First-principles data

Co2Cl3Br3, sheet
functional: PBE
remark: without LO-TO splitting
highest optical phonon frequency at Γ: 333 cm-1